Zr4NiSi (space group I422, no. 97) by MACE-MPA-0 (machine-learned potential) => Hill-averaged shear modulus G_H 49.17 GPa, E_VRH 128.9 GPa, elastic constant C11 171.4 GPa, elastic constant C12 87.10 GPa, elastic constant C13 86.91 GPa, elastic constant C33 157.1 GPa